crystal & space group & system & functional & remark & activation energy of diffusion at a fixed vacancy concentration [eV] \\
\hline
Al2 Au1 & Fm$\bar{3}$m & Cu diffusing by the vacancy mechanism, substituting for Al, as a complex with a vacant Al site & RPBE on r2SCAN geometries & the same calculation in r2SCAN missed its lab check; an upper bound & 0.83 \\
Nb1 Si2 & P6$_{2}$22 & Zn diffusing by the vacancy mechanism, substituting for Si, as a complex with a vacant Si site & RPBE on r2SCAN geometries & the same calculation in r2SCAN missed its lab check & 0.76 \\
C1 Hf1 & Fm$\bar{3}$m & Zr diffusing by the vacancy mechanism, substituting for Hf, as a complex with a vacant Hf site & r²SCAN & this method missed its lab check; a lower path may be missing & 4.92 \\
C1 Nb1 & Fm$\bar{3}$m & Be diffusing by the vacancy mechanism, substituting for C, as a complex with a vacant C site & PBEsol on r2SCAN geometries & the same calculation in r2SCAN missed its lab check; the ideal crystal is unstable in this method; sensitive to the numerical settings & 2.50 \\
CuAl2 & I4/mcm & La migration by the vacancy mechanism, on Al's site, paired with a vacancy of Al & PBEsol on r2SCAN geometries & the same calculation in r2SCAN missed its lab check; an upper bound & 0.48 \\
VN & P-6m2 & Os migration by the vacancy mechanism, on V's site, paired with a vacancy of V & r²SCAN & this method missed its lab check & 2.29 \\
ScAl & Pm-3m & Sb migration by the vacancy mechanism, on Sc's site, paired with a vacancy of Sc & r²SCAN & this method missed its lab check; the whole cell distorts, so it may depend on the cell's size; may not be converged with the cell's size; an upper bound & 0.54 \\
C1 Ta1 & Fm$\bar{3}$m & Hf diffusing by the vacancy mechanism, substituting for Ta, as a complex with a vacant Ta site & RPBE on r2SCAN geometries & the same calculation in r2SCAN missed its lab check & 5.37 \\
N3 Nb4 & I4/mmm & Sc diffusing by the vacancy mechanism, substituting for Nb, as a complex with a vacant Nb site & optB86b-vdW on r2SCAN geometries & the same calculation in r2SCAN missed its lab check & 3.65 \\
Ni3Si & Pm-3m & Cr migration by the vacancy mechanism, on Ni's site, paired with a vacancy of Ni & r²SCAN & this method missed its lab check; an upper bound & 1.03 \\
IrO2 & P42/mnm & Pt migration by the vacancy mechanism, on Ir's site, paired with a vacancy of Ir & PBEsol on r2SCAN geometries & the same calculation in r2SCAN missed its lab check; a structure wasn't relaxed in its final electronic state & 4.60 \\
TiN & Fm-3m & Sn migration by the vacancy mechanism, on N's site, paired with a vacancy of N & RPBE on r2SCAN geometries & the same calculation in r2SCAN missed its lab check & 2.46 \\
Al3 Ni2 & P$\bar{3}$m1 & Pt diffusing by the vacancy mechanism, substituting for Al, as a complex with a vacant Al site & RPBE on r2SCAN geometries & the same calculation in r2SCAN missed its lab check; an upper bound & 0.88 \\
Al3 Ru2 & I4/mmm & Ni diffusing by the vacancy mechanism, substituting for Ru, as a complex with a vacant Ru site & optB86b-vdW on r2SCAN geometries & the same calculation in r2SCAN missed its lab check; an upper bound & 2.93 \\
C1 Zr1 & Fm$\bar{3}$m & Pd diffusing by the vacancy mechanism, substituting for C, as a complex with a vacant C site & RPBE on r2SCAN geometries & the same calculation in r2SCAN missed its lab check & 2.76 \\
Hf1 N1 & Fm$\bar{3}$m & Pd diffusing by the vacancy mechanism, substituting for N, as a complex with a vacant N site & optB86b-vdW on r2SCAN geometries & the same calculation in r2SCAN missed its lab check & 3.31 \\
MoP & P-6m2 & Ir migration by the vacancy mechanism, on Mo's site, paired with a vacancy of Mo & RPBE on r2SCAN geometries & the same calculation in r2SCAN missed its lab check; a structure wasn't relaxed in its final electronic state; a saddle isn't fully relaxed; an upper bound & 3.43 \\
Pd2 Si1 & P$\bar{6}$2m & Au diffusing by the vacancy mechanism, substituting for Pd, as a complex with a vacant Pd site & r²SCAN & this method missed its lab check & 0.99 \\
RhAl & Pm-3m & Fe migration by the vacancy mechanism, on Rh's site, paired with a vacancy of Rh & optB86b-vdW on r2SCAN geometries & the same calculation in r2SCAN missed its lab check; an upper bound & 3.86 \\
Rh1 Si1 & Pnma & Pd diffusing by the vacancy mechanism, Rh-site species + V_Rh pair, cell setting with b < a < c & RPBE on r2SCAN geometries & the same calculation in r2SCAN missed its lab check; an upper bound & 2.57 \\
IrAl & Pm-3m & Cd migration by the vacancy mechanism, on Al's site, paired with a vacancy of Al & RPBE on r2SCAN geometries & the same calculation in r2SCAN missed its lab check & 2.11 \\
C1 Mo1 & P$\bar{6}$m2 & Na diffusing by the vacancy mechanism, substituting for Mo, as a complex with a vacant Mo site & optB86b-vdW on r2SCAN geometries & the same calculation in r2SCAN missed its lab check & 2.33 \\
Si1 Ti1 & Pnma & Ge diffusing by the vacancy mechanism, replacing silicon, paired with a silicon vacancy, with b < c < a & PBEsol on r2SCAN geometries & the same calculation in r2SCAN missed its lab check & 2.84 \\
Ti3SiC2 & P63/mmc & Ir migration by the vacancy mechanism, on Si's site, paired with a vacancy of Si & PBEsol on r2SCAN geometries & the same calculation in r2SCAN missed its lab check & 0.66 \\
Al1 Ru1 & Pm$\bar{3}$m & Y diffusing by the vacancy mechanism, substituting for Al, as a complex with a vacant Al site & PBEsol on r2SCAN geometries & the same calculation in r2SCAN missed its lab check; a structure wasn't relaxed in its final electronic state; an upper bound; the vacancy wasn't relaxed in its final electronic state & 3.00 \\
B2 Hf1 & P6/mmm & Nb diffusing by the vacancy mechanism, substituting for Hf, as a complex with a vacant Hf site & PBEsol on r2SCAN geometries & the same calculation in r2SCAN missed its lab check; may not be converged with the cell's size & 6.92 \\
ZrB2 & P6/mmm & Mg migration by the vacancy mechanism, on Zr's site, paired with a vacancy of Zr & PBEsol on r2SCAN geometries & the same calculation in r2SCAN missed its lab check; may not be converged with the cell's size & 5.67 \\